Simulation summary

At the HSE06 level, substitutional Ge on the Sb site (GeSb) in AlGaSb2 (P-4m2) (an ordered alloy) (remark: not checked against measurements) shows a highest stable charge state of 0.00 e and a q_min (lowest stable charge state) of -1 e. At the HSE06 level, Ag in an interstitial position (Ag_i) in ordered inverse spinel zinc orthostannate (P4122) (remark: a lower state may be missing; the guest may have taken a host atom's site; this method missed its lab check) shows a highest stable charge state of 3 e. At the r2SCAN with HSE06 band edges level, Ba on Li's site in ferroelectric LiTaO3 (R3c) (remark: a further charge may be stable; this method missed its lab check) shows a highest stable charge state of 1 e and a q_min (lowest stable charge state) of 0.00 e. At the HSE06 level, Re on Al's site in GaAl3P4 (P-43m) (an ordered alloy) (remark: a charge may not be stable) shows a highest stable charge state of 2 e. According to r2SCAN with HSE06 band edges, substitutional Si on the Sr site (SiSr) in ferroelectric strontium bismuth tantalate (remark: a further charge may be stable) has a highest stable charge state of 2 e and a q_min (lowest stable charge state) of 0.00 e. At the r2SCAN with HSE06 band edges level, substitutional Y on the Zn site (YZn) in MgO2Zn (Pmc21) (an ordered alloy) (remark: a further charge may be stable; this method missed its lab check) shows a highest stable charge state of 1 e and a q_min (lowest stable charge state) of 0.00 e. According to r2SCAN with HSE06 band edges, Ar in an interstitial position (Ar_i) in Al7GaN8 (Cm) (an ordered alloy) (remark: the carriers may be the host's own; a lower state may be missing; a charge may not be stable; a further charge may be stable) has a highest stable charge state of 4 e. According to DD-RSH-CAM, substitutional Al on the Zn site (AlZn) in MgSe4Zn3 (P-43m) (an ordered alloy) (remark: this method missed its lab check) has a highest stable charge state of 1 e and a q_min (lowest stable charge state) of 0.00 e. According to r2SCAN with HSE06 band edges, substitutional Sc on the Zn site (ScZn) in zinc-blende ZnS (remark: a further charge may be stable; this method missed its lab check) has a highest stable charge state of 1 e and a q_min (lowest stable charge state) of 0.00 e. At the HSE06 level, substitutional vanadium on the Y site in yttrium aluminum garnet (YAG) (remark: this method missed its lab check) shows a highest stable charge state of 2 e and a q_min (lowest stable charge state) of -1 e. According to r2SCAN+rVV10 with HSE06 band edges, interstitial Pt in stibnite Sb2S3 (Pnma) (remark: a further charge may be stable; a lower state may be missing) has a highest stable charge state of 4 e and a q_min (lowest stable charge state) of -2 e. According to HSE06, interstitial Mo in Zn4SeS3 (P-43m) (an ordered alloy) (remark: a lower state may be missing; this method missed its lab check) has a highest stable charge state of 3 e and a q_min (lowest stable charge state) of 0.00 e.